Computed values

Within r2SCAN+D3(BJ), tetragonal K₂SnBrClI₄ (I4mm, No. 107) is found to have a calculated lowest direct bandgap of 0.740 eV.
Within PBE0, tetragonal Cu₃In₂GaSe₆ (P4̄m2, No. 115) is found to have a calculated lowest direct bandgap of 1.451 eV.
Within PBEsol, zinc aluminate spinel (Fd3̄m, No. 227) ((001) biaxial strain, ε = +2.4%) is found to have a calculated lowest direct bandgap of 3.745 eV.
monoclinic Ge₂BiSb₃Se₈ (Cm, No. 8) was studied in HSE06@PBE (remark: doubtful: the step to a band edge, which was taken from another method's bands, may not hold here), where its calculated lowest direct bandgap equals 0.237 eV.